{"compound": "Sc₃In₂Te₆(010) surface", "space_group": "C2/m, monoclinic", "system": "12.3 Å film", "method": "HSE", "electronic DOS in a window of about ±0.2 eV centered on the Fermi energy [states/eV per atom]": 0.326}
{"compound": "TiGa₂(001) surface", "space_group": "I4₁/amd, tetragonal", "system": "12.1 Å film", "method": "HSE", "electronic DOS in a window of about ±0.2 eV centered on the Fermi energy [states/eV per atom]": 0.290}